DFT results

Compound; System; Functional; Remark; Result
β-Si3N4(0001) with NH2 and NH coverages of 6.0 and 6.0 nm⁻²; "etch step (*N)SiF3 + H(g) → *N• + SiHF3(g) (H• breaking the last Si-N back bond, from the Si side; once the site has reacted with 2 HF), 1.50 nm² surface cell"; r2SCAN+rVV10; the saddle covers only a later part of the step; change in the cell's outward dipole (at the transition state, from the surface before the step) -0.13 e Å
Ge(111), with one H on each top Ge atom; etch step (*Ge)SiH(OH)2 + HF(g) + H2O(g) → *GeH + H2O(g) + SiHF(OH)2(g) (HF breaking the last Si-Ge back bond, with H2O as the proton's relay), 1.25 nm² cell; r2SCAN+rVV10; -; change in the cell's outward dipole (after the step, with any gaseous product gone, from the surface before the step) 0.23 e Å
otherwise H-covered Si(001)-2×1; "reaction B(C2H5)2* → BH(C2H5)* + C2H4(g) (β-hydride elimination; the group's β H atom goes to the B atom that bore the alkyl) at the two atoms of one dimer (Si-B(C2H5)2 and Si-H), 2.36 nm² cell"; r2SCAN+rVV10; -; change in the cell's outward dipole (after the step, with any gaseous product gone, from the surface before the step) -0.10 e Å
Si0.5Ge0.5(100)-(2×1), with one Cl on each dimer atom; etch step (*Ge)(*Si)(*SiCl)GeCl + Cl2(g) → (*Ge)(*Si)GeCl2 + *SiCl2 (Cl2 breaking the Ge-Si dimer bond), at the Ge that starts bonded to Cl at 2.16, Si at 2.41, Si at 2.47 and Ge at 2.44 Å, whose 2.47 Å bond breaks, 1.22 nm² cell; r2SCAN+rVV10; "a state is metallic, and so sensitive to the k-mesh; one random arrangement of the alloy"; "change in the cell's outward dipole (at the transition state, from the surface before the step) -0.15 e Å; Hirshfeld charge of the reacting Ge atom (at the transition state) 0.11 e; Hirshfeld charge of the reacting Si atom (at the transition state) 0.11 e"
hydroxylated α-Al2O3(0001), with 15.3 bridging OH per nm²; reaction O-H* + TiBr4 → O-TiBr3* + HBr (first ligand exchange), 1.37 nm² supercell; r2SCAN+rVV10; -; change in the cell's outward dipole (after the step, with any gaseous product gone, from the surface before the step) -1.24 e Å
amorphous SiO2 with 1.4 free OH per nm²; "etch step (*O)SiF3 + HF(g) + NH3(g) → *OH + NH3(g) + SiF4(g) (HF breaking the last Si-O back bond, with NH3 as the proton's relay; once the site has reacted with 2 HF), at the Si that starts bonded to F at 1.56, F at 1.57, F at 1.58 and O at 1.59 Å, whose 1.59 Å bond breaks, 1.45 nm² cell"; r2SCAN+rVV10; "one patch of a glass that a learned potential made; one site of one small amorphous model; the saddle covers only a later part of the step; the surface is metastable, as it has a lower form"; change in the cell's outward dipole (at the transition state, from the surface before the step) 0.26 e Å
bare C-type (bixbyite) In2O3(111); etch step Br2(g) → Br (on 1 O) + Br (on 2 In) (Br2 breaking its Br-Br bond), 1.78 nm² surface cell; r2SCAN+rVV10; -; change in the cell's outward dipole (with the products adsorbed, from the surface before the step) -0.10 e Å
diamond(111), with one H on each top C atom; etch step (*C)3CH + HCl(g) → (*C)3CCl + H2(g) (HCl replacing H), 0.88 nm² cell; r2SCAN+rVV10; -; change in the cell's outward dipole (after the step, with any gaseous product gone, from the surface before the step) -0.22 e Å
bare AlN(10-10); "etch step *Al + *NH2 + HBr(g) → *Al-Br + NH3(g) (HBr turning NH2 into NH3; once the site has reacted with 2 HBr), 0.93 nm² cell"; r2SCAN+rVV10; -; change in the cell's outward dipole (after the step, with any gaseous product gone, from the surface before the step) 0.09 e Å